First-principles data

V_N–F pair near the Si3N4/GaN heterointerface on the polar faces, 5.1 Å into amorphous Si3N4 from interface 1 (Ga face, (0001), of GaN) by TASK (remark: one site in one model; shallow levels aren't counted; includes a wider rearrangement of the stack) => stable charge state at the VBM of GaN 2 e, stable defect charge state at E_F = E_C of GaN 0.00 e
near-interfacial nitrogen vacancy in the Al2O3/GaN(0001) system, 0.9 Å deep in GaN, interface 2, N-face (000-1) GaN/Al2O3 by TASK (remark: one site in one model; shallow levels aren't counted; a lower state of another sort isn't counted) => stable charge state at the VBM of GaN 3 e, stable defect charge state at E_F = E_C of GaN 0.00 e